| Formula | Symmetry | System | Method | Remark | Result |
|---|---|---|---|---|---|
| C1 Ge1 Si3 | R3m, rhombohedral | - | PBE | - | calculated band gap 0.00 eV |
| KLi2CrO3 | Pnma | - | PBE+U | - | lattice constant a 6.581 Å; lattice constant b 6.191 Å; lattice constant c 8.731 Å |
| Hf1 Se4 Ta1 | P2/m, monoclinic | - | PBE+D3(BJ) | - | lattice constant a 6.088 Å; lattice constant b 3.561 Å; lattice constant c 6.193 Å; density 8.353 g/cm³; mean distance to the nearest neighbour 2.613 Å; β of the conventional cell 90.05 ° |
| N5 Zr8 | P-4m2, tetragonal | - | PBEsol | - | volume 14.6 Å³ per atom |
| Fe4Co3Ni | Cmmm | - | MEAM (force field) | - | shear modulus (Hill average) 69.18 GPa; Young's modulus (Hill average) 186.8 GPa; Poisson's ratio (Hill average) 0.351; longitudinal speed of sound in a polycrystal 6.056 km/s; transverse speed of sound in a polycrystal 2.905 km/s; elastic Debye temperature 429.4 K |
| monoclinic LiYO2 | P21/c | -1.2% uniaxial strain along [010] | PBEsol | - | longest distance from Y to its first shell of neighbours 2.329 Å; mean transverse strain 0.474 % |
| As2 S1 Te2 | - | 2D form | PBE | - | calculated smallest direct gap 0.789 eV |
| Ge3 Ni2 Ru2 Si1 | Pm, monoclinic | - | r2SCAN | doubtful | density of states within about 0.2 eV of the Fermi level 0.168 states/eV per atom |